First-principles data

formula, symmetry, case, functional, remark, formation energy [eV]
ScGeSbTe4, -, "neutral Te-on-Sb antisite in a sheet, 28-atom cell, from the pure elements", vdW-DF, doubtful: it includes the strain energy of another functional's geometry, -0.37
AlGaNAs, P3m1, "V_N⁰, 36-atom supercell, referenced to the pure elements", GGA-PBEsol, -, 1.27
Zr2CN, P4/mmm, "V_Zr⁰ (next to 2 C and 4 N), 32-atom supercell, referenced to the pure elements", PET-OMat-S (machine-learned potential), -, 4.87
MoP, P3m1, "Mo_i⁰, in the phosphorus-rich limit, using a cell of 36 atoms", PET-MAD-S 1.6 (machine-learned potential), -, 8.91
Rb3CsH4, Pm-3m, "Rb_i⁰, 32-atom supercell, referenced to the pure elements", PBE+D3, doubtful: it includes the strain energy of another functional's geometry, 2.28
hexagonal-diamond Ge, P63/mmc, "Cu_i⁰, 48-atom supercell, referenced to the pure elements", r²SCAN, -, 1.99
Ta2O5, Cmmm, "Cu_i⁰, +1.5% biaxial (001) strain, 42-atom supercell, Ta-rich conditions", MACE-MPA-0 (machine-learned potential), -, 1.65
Mg3NP, Pnma, "P_N⁰, 40-atom supercell, referenced to the pure elements", LDA, doubtful: it includes the strain energy of another functional's geometry, 3.43
SnPbMg2Li4, R-3m, "Li_Sn⁰, 32-atom supercell, referenced to the pure elements", GGA-PBE, doubtful, 1.30
Ge3N4, P31c, "neutral Ge vacancy (site 2 of 2), 28-atom cell, N-rich", r²SCAN, doubtful: it includes the strain energy of another functional's geometry, 8.39
Th2N2Se, I4/mmm, "neutral Th vacancy, 25-atom cell, from the pure elements", r2SCAN+D3(BJ)-ATM, doubtful: it includes the strain energy of another functional's geometry, 12.99
CdMg2PI2Cl, P4/mmm, "P_I⁰, 28-atom supercell, referenced to the pure elements", GGA-PBE, -, 2.31
ZrTa2HfN2, P4mm, "neutral Ta-on-Hf antisite, 24-atom cell, from the pure elements", GGA-PBEsol, -, 0.42
SnSiGe2, Pmm2, "neutral Si-on-Ge antisite (next to 2 Ge and 2 Si), 32-atom cell, from the pure elements", GGA-PBEsol, doubtful, 0.06
GaIn4As2Sb3, Cm, "Ga_Sb⁰ (site 3 of 3), 30-atom supercell, referenced to the pure elements", r2SCAN+rVV10, doubtful: it includes the strain energy of another functional's geometry, 1.41
ZnCdO2, P3m1, "V_Cd⁰ (site 1 of 3), 36-atom supercell, referenced to the pure elements", PET-OMat-S (machine-learned potential), -, 4.62
GeSiO4, P21/c, "V_Ge⁰, 36-atom supercell, referenced to the pure elements", GGA-PBE, -, 10.52
GeS2, Ibam, "S_Ge⁰, -2.4% biaxial (001) strain, 36-atom supercell, Ge-rich conditions", rVV10, -, 3.44
TiZrN2, P3m1, "N_i⁰, 36-atom supercell, referenced to the pure elements", rSCAN, doubtful: it includes the strain energy of another functional's geometry, 2.94
TiCoNiSi6, P3m1, "neutral Ti vacancy, 36-atom cell, from the pure elements", LDA, doubtful: it includes the strain energy of another functional's geometry, 3.19
Ru2NbTi, Fm-3m, "Ti_Ru⁰, 32-atom supercell, referenced to the pure elements", GGA-PBEsol, -, -0.27
Ni3CoSi8, P4/mmm, "V_Ni⁰ (site 1 of 2), 48-atom supercell, referenced to the pure elements", PET-OMat-S (machine-learned potential), -, 2.49
CuPt-ordered AlInP2, R3m, "H_i⁰, 28-atom supercell, referenced to the pure elements", GGA-PBEsol, -, 1.69
NiAs-type CuSn, -, "V_Sn⁰, in the copper-rich limit, using a cell of 32 atoms", r²SCAN, doubtful, 1.60